amorphous SiO2 with 4.1 F per nm², N atom (bonded to H and 2 C; donating an H bond to F) of intact adsorbed imidazole, coverage 0.69 per nm² | PBEsol ΔSCF on r2SCAN+rVV10 geometries (remark: not checked against measurements; one small patch, and a learned potential made the glass; the surface is metastable, as it has a lower form) | core-level N 1s binding-energy shift (relative to N bonded to H and 2 C in gaseous imidazole): 0.96 eV